DFT results

orthorhombic ZnB4Sn (space group Pmmm), at 4 GPa by PW91 → density of states within about 0.2 eV of the Fermi level 0.187 states/eV per atom
rhombohedral Sb (space group R-3m) by PET-OMAD-S (machine-learned potential) → lowest optical phonon at the zone centre (negative if imaginary) 92.05 cm⁻¹